First-principles data

PET-MAD-S 1.6 (machine-learned potential) gives ordered PbS0.25Se0.5Te0.25 (P4mm) a frequency of the lowest Γ-point optical mode (negative values denote imaginary frequencies) of -70.72 cm^-1.
SOGGA gives ordered Sn0.5Ge0.5 (Imm2) a frequency of the lowest Γ-point optical mode (negative values denote imaginary frequencies) of 30.28 cm^-1.
HISS predicts that TlIrTe2 (P-3m1) (at the lattice parameters of KIrTe2) has a frequency of the lowest Γ-point optical mode (negative values denote imaginary frequencies) of 31.96 cm^-1.
CHGNet 0.3.0 (machine-learned potential) predicts that Sn5GeSi3C3 (Cm) ((010) biaxial strain, ε = +2%) has a frequency of the lowest Γ-point optical mode (negative values denote imaginary frequencies) of -64.39 cm^-1.
DFT-PBEsol predicts that NbFeP (F-43m) has a frequency of the lowest Γ-point optical mode (negative values denote imaginary frequencies) of 296.8 cm^-1 and a Δn (ne − no) of 0.000.
PET-OMat-S (machine-learned potential) predicts that Ti2Sn (P6_3/mmc) ((0001)-plane biaxial strain: +3%, cell clamped out of plane) has a frequency of the lowest Γ-point optical mode (negative values denote imaginary frequencies) of 65.02 cm^-1.
DFT-r2SCAN gives Cu2CdSnS2Se2 (C2) (+0.75% biaxial strain in the (001) plane) a frequency of the lowest Γ-point optical mode (negative values denote imaginary frequencies) of 54.25 cm^-1.
r2SCAN+rVV10 gives OsTlOCl4 (C2/m) ((100) biaxial strain, ε = +2%) a frequency of the lowest Γ-point optical mode (negative values denote imaginary frequencies) of 38.94 cm^-1.
r2SCAN+D3(BJ) gives HfSnPt2Se8 (P2/m) (+2.4% uniaxial strain along [100]) a frequency of the lowest Γ-point optical mode (negative values denote imaginary frequencies) of -54.71 cm^-1.
vdW-DF-cx predicts that K4ZnSb2 (R-3m) has a frequency of the lowest Γ-point optical mode (negative values denote imaginary frequencies) of 21.61 cm^-1.
DFT-PBEsol gives ordered Mg0.5Hg0.5S (C2/m) a frequency of the lowest Γ-point optical mode (negative values denote imaginary frequencies) of 26.53 cm^-1, an average electronic part of the relative permittivity of 6.768 and an orientationally averaged refractive index in the long-wavelength limit of 2.602.
DFT-PBEsol predicts that Sc2CoIn (P4/mmm) ((100) biaxial strain, ε = -1.5%) has a frequency of the lowest Γ-point optical mode (negative values denote imaginary frequencies) of 107.2 cm^-1.
DFT-PBEsol predicts that NaZnTeH (R-3m) has a frequency of the lowest Γ-point optical mode (negative values denote imaginary frequencies) of 39.06 cm^-1, an average electronic part of the relative permittivity of 6.122, an orientationally averaged refractive index in the long-wavelength limit of 2.474 and a Δn (ne − no) of -0.440.
r2SCAN+D3(BJ) predicts that Ba2GaTaO6 (Fm-3m) has a frequency of the lowest Γ-point optical mode (negative values denote imaginary frequencies) of 134.0 cm^-1, an average electronic part of the relative permittivity of 4.490, an orientationally averaged refractive index in the long-wavelength limit of 2.119 and a Δn (ne − no) of 0.000.
DFT-r2SCAN gives Ga4SiO8 (C2/m) ((001) biaxial strain, ε = +3%) a frequency of the lowest Γ-point optical mode (negative values denote imaginary frequencies) of 105.4 cm^-1, an average electronic part of the relative permittivity of 3.545 and an orientationally averaged refractive index in the long-wavelength limit of 1.883.
DFT-PBEsol gives In2CF2 (P-3m1) a frequency of the lowest Γ-point optical mode (negative values denote imaginary frequencies) of 112.3 cm^-1.